Computed values

atomistic model 2 of the all-amorphous SiO2-on-InGaZnO4 stack, Si atom (bonded to 4 O at 1.58 to 1.80 Å; 5.6 Å from the defect's centre; 4.5 Å into the amorphous SiO2 from the interface) at an O vacancy with added H (charge +3; 0.4 Å into the amorphous InGaZnO4 from the interface) in a stack / r2SCAN ΔSCF on HSE06 geometries (remark: atoms' shifts narrowly missed their lab check; one small model of the interface; includes a wider rearrangement of the stack; atoms move off their sites; the passivant doesn't stay bonded at the defect; the frozen core made Si's shifts 12% too large in test molecules) / defect-induced shift in the Si 2p binding energy of the same atom: 3.17 eV
reaction (Cp)* → cyclo[CCHCHCHCH]* + H* on Rh(111) precovered with 4.0 CO per nm², simulation cell of 1.01 nm² in the surface plane / rev-vdW-DF2 / C–H distance in the transition state, breaking bond: 1.72 angstrom / magnitude of the TS imaginary frequency with the slab atoms held fixed: 780 cm⁻¹ / net atomic Bader charges summed over the adsorbate in the transition state: -0.03 e / ZPE correction to the forward barrier: -0.18 eV
Bi atom adsorbed on the surface of a freestanding 1T-SnSe2 monolayer / rev-vdW-DF2 (remark: a further charge may be stable) / most stable charge state for E_F at midgap: 1 e
gaseous WH2Cl3⁻, triplet, anion of: trichlorodihydridotungsten / ωB97X-D3(BJ) / minimum Hirshfeld spin population on any H atom: 0.02 / max. Hirshfeld spin on any one H atom: 0.03 / Hirshfeld spin density on each chlorine atom: 0.10
an isolated pair of neutral N and Ge atoms, lowest electronic state found, head-on collision, by centre-of-mass energy / scalar-relativistic ωB97M-V (remark: not checked against measurements) / apsis of the collision at 1 eV: 1.320 angstrom / apsis of the collision at 3 eV: 1.271 angstrom / apsis of the collision at 10 eV: 1.163 angstrom / apsis of the collision at 30 eV: 1.006 angstrom / apsis of the collision at 100 eV: 0.780 angstrom / apsis of the collision at 300 eV: 0.568 angstrom
Li2Si (R-3m, rhombohedral), r²SCAN geometry / r2SCAN + Boltzmann transport with a constant relaxation time (remark: this method missed its lab check on Hall coefficients for a constant mean free path; so anisotropic that a polycrystal's value can lie far from the mean) / ordinary low-field Hall coefficient R_H for B ∥ a at 295 K (negative for electrons): -3.52 ×10⁻¹⁰ m³/C / low-field ordinary Hall coeff. (295 K, B ∥ c, n-type negative): -0.719 ×10⁻¹⁰ m³/C / low-field ordinary Hall constant at 295 K, averaged over field directions (positive if hole-like): -2.58 ×10⁻¹⁰ m³/C
reduced-density amorphous SiO2, one CH4 molecule, static geometry at the minimum-energy site of one simulation cell, centre 3.45 Å from the closest atom of the guest-free glass, closest contact H···O = 2.93 Å / r2SCAN+rVV10 (remark: the glass is a bond-switching model) / highest harmonic vibrational wavenumber of the guest in the rigid glass: 3130 cm⁻¹ / guest harm. vib. freq. (2nd highest, glass fixed): 3120 cm⁻¹ / 3rd highest harmonic eigenfrequency of the guest with the glass immobilised: 3120 cm⁻¹ / rigid-host harmonic frequency ω of guest mode 4 (in descending order of frequency): 3010 cm⁻¹ / rigid-host harmonic frequency ω of guest mode 5 (in descending order of frequency): 1540 cm⁻¹ / rigid-host harmonic frequency ω of guest mode 6 (in descending order of frequency): 1540 cm⁻¹
elementary step CNH2* + * → NH2* + C* on Mo(321) / harmonic transition-state theory on RPBE//rev-vdW-DF2 / log10(k_f/s⁻¹) at 200 °C: 5.6 / log10(k_f/s⁻¹) at 300 °C: 7.0 / log10(k_f/s⁻¹) at 400 °C: 8.0 / log10 of the backward rate constant in site⁻¹ s⁻¹ at 300 °C and unit coverages: -3.9
amorphous In-Ga-Zn-O (In:Ga:Zn = 1:1:2), In atom (bonded to 6 O; 3.73 Å from the defect) at an O vacancy holding one H (charge +1; as H on metal; the missing O was bonded to 1 In, 1 Ga and 2 Zn; nearest metals Zn at 1.9 Å, Zn at 1.9 Å, In at 2.3 Å, Ga at 2.9 Å and Ga at 3.6 Å) / LAK on r2SCAN geometries (remark: such values missed their lab check, which had only other elements; a learned potential made the glass) / ¹¹⁵In nuclear quadrupole coupling constant (C_Q): -250 MHz
otherwise H-passivated Si(001)-2×1 surface, reaction GeH3* → GeH* + H2(g) (elimination from an adsorbed fragment; the group's H leaves with one of its own H atoms) at the two atoms of one dimer (Si-GeH3 and Si-H), 2.36 nm² slab cell / r2SCAN+rVV10 (remark: the surface rearranged as it relaxed) / ΔE_ZPE of activation: -0.11 eV / ZPE correction to the reaction energy, with separated products as the final state: -0.16 eV
a-Si3N4 with 4.3 NH2/nm² and 4.3 NH/nm², reaction Mo(CO)6 → Mo(CO)5* + CO at a full inhibitor layer of acetylacetone (enol) (bound by Hacac + NH2* → C5H7O2* + NH3; 3.4 per nm²), less one molecule per cell,, lateral cell area: 1.16 nm² / ωB97M-V//r2SCAN+rVV10 (remark: not checked against measurements; its edge-sharing tetrahedra may be unusually reactive; one patch of a glass that a learned potential made; the slab has a lower form) / energy of the adsorbed products relative to the separated reactants: 0.76 eV / overall reaction energy, separated reactants to separated products: 0.90 eV
reaction Sc(Me-amd)Cp2(g) + 3 Al(CH3CH(CH2)CH3)3(g) → Al3Sc(s) + 2 CpH(g) + 3 CH3CH(CH3)CH3(g) + 6 CH3C(CH2)CH3(g) + CH3CHNCH3(g) + HCN(g) + H2(g), Me-amd: N,N'-dimethylacetamidinate / ωB97M(2) with measured sublimation enthalpies and rev-vdW-DF2's formation energy of the solid (remark: the same calculation in ωB97M-V missed its lab check) / Δ_rH(298 K): 6.38 eV
bare Ru(0001) slab, tricarbonyl(trimethylenemethane)ruthenium adsorbed on a full inhibitor layer of acetylacetone (enol) (bound by Hacac → C5H7O2* + ½ H2; 2.5 per nm²), less one molecule per cell,, lateral cell area: 1.57 nm² / transition-state theory on optB88-vdW//r2SCAN+rVV10 (remark: not checked against measurements; it binds more strongly between the inhibitors; with estimated vibrations) / Arrhenius activation energy of molecular desorption at 250 °C: 0.74 eV / common logarithm of k_des in s⁻¹ for the molecularly adsorbed species leaving intact at 150 °C: 8.7 / common logarithm of k_des in s⁻¹ for the molecularly adsorbed species leaving intact at 250 °C: 10.4 / common logarithm of k_des in s⁻¹ for the molecularly adsorbed species leaving intact at 350 °C: 11.6
the gas-phase reaction SiF2I2 → SiF2 + I2 / PBE0-D3(BJ) / magnitude of the imaginary frequency at the transition state: 415 cm⁻¹ / shortest Si-I distance in the transition state (breaking bond): 2.664 Å / longest Si-I distance in the transition state (breaking bond): 3.754 Å / TS distance of the nascent I–I bond: 2.897 angstrom
the Σ33 (225)[1-10] symmetric tilt grain boundary in fcc Al / RPBE (remark: the same calculation in r2SCAN missed its lab check; a lower structure may exist; may depend on the cell's size) / σ_GB (grain boundary energy): 0.322 J m⁻²
melt-quenched amorphous InGaZnO4 (quench rate 270 K/ps), O atom (bonded to 2 In and 2 Zn; 3.61 Å from the defect) at an O vacancy (charge +2; the missing O was bonded to 1 In, 1 Ga and 1 Zn; nearest metals In at 2.6 Å, Zn at 2.7 Å, Zn at 2.8 Å, Ga at 2.9 Å and In at 3.1 Å) / DFT (r2SCAN) (remark: not checked against measurements; a learned potential made the glass; includes a lasting rearrangement of the glass; without the cell's charged background, about 0.2 eV higher per unit of positive charge; with the core hole its sign may differ) / initial-state O 1s core-level binding energy shift relative to the O average in the defect-free film: 0.10 eV / initial-state oxygen 1s core-electron binding energy minus that of the same atom without the defect: 0.09 eV